Calculated properties

Calculations on cubic La2AuCu in Fm-3m, #225 with MACE-MPA-0 (machine-learned potential) yield an E_form of -0.45 eV atom⁻¹.
With PBEsol, we obtain for monoclinic Ge4Sn in C2/m, #12 an E_form of 0.03 eV atom⁻¹.